Within PET-OMat-S (machine-learned potential), TbTlSe2 (space group R-3m) is found to have a volume of 29.8 Å³/atom.

In substituting for Au (next to 9 Au, 1 La and 4 Zn) in LaAu7Zn5 (space group C2) (1 in 14) was studied in r²SCAN, where its lattice constant a equals 10.88 Å, its lattice constant b equals 9.251 Å, its lattice constant c equals 5.210 Å, its mean distance from the doped site to its 14 nearest neighbours equals 3.092 Å and its change in volume per atom equals 0.922 %.